Simulation summary

crystal, symmetry, system, method, remark, WF [eV]
(110)-oriented intermetallic Mg3ScNi4 surface, P4/mmm, thickness t = 4.4 Å, GAM, -, 3.26
(100)-oriented SrIrBN surface, P4/nmm, thickness t = 16.9 Å, DFT-PBEsol, -, 3.78
(110)-oriented intermetallic W4Cr5 surface, I4/mmm, thickness t = 12.6 Å, r2SCAN+rVV10, -, 5.02
(11-20)-oriented HfZrSbAs surface, P-3m1, thickness t = 3.9 Å, DFT (r2SCAN), -, 4.61
Ti6VRh5, Cmmm, "(010) surface, 6.4 Å film", DFT-PBEsol, -, 4.46
Ti3Ni2, P4/mmm, "(110) surface, 6.3 Å film", DFT (r2SCAN), -, 3.94
magnesium hafnium nitride MgHf4N5, -, "thin film exposing the (001) face, approx. thickness: 9 Å, orientation: {100} (parent cubic basis), substitution: Cd for outermost Mg", DFT-PBEsol, -, 3.83
Pd2AgGa, -, "(110) film, about 8 Å thick", BEEF-vdW, -, 4.76
titanium rhodium boride Ti2Rh6B, Fm-3m, "(111) face, thickness t = 13.5 Å", DFT-PBEsol, -, 5.30
(11-20)-oriented V2CS surface, R-3m, thickness t = 4.6 Å, DFT (r2SCAN), -, 4.21
Sc2S2BrI, -, "neutral Sc vacancy (next to 2 I and 4 S) in a sheet, 36-atom cell", r2SCAN+D3(BJ), doubtful, 6.50
(100)-oriented HfCuSiAs surface, P4/nmm, thickness t = 3.6 Å, DFT-PBEsol, -, 4.76
AlB2P2As, -, "thin film exposing the (100) face, ca. 9 Å thick, in the ordered crystal's own setting", DFT-PBEsol, -, 4.92
uranium manganese phosphide UMn4P2, P42/mnm, "(001) face, thickness t = 5.4 Å", DFT-PBEsol, doubtful, 3.81
(001)-oriented intermetallic MoPd12 surface, Im-3, thickness t = 11.0 Å, TM, -, 4.96
(11-20)-oriented intermetallic Ru2CoNi surface, P-6m2, thickness t = 6.5 Å, DFT-PBEsol, -, 4.62